{"formula": "tetragonal CdGeK2O4 (100)", "sg": "I-4", "case": "film thickness 14.7 Å", "xc": "HISS", "electron affinity (EA) [eV]": 2.79}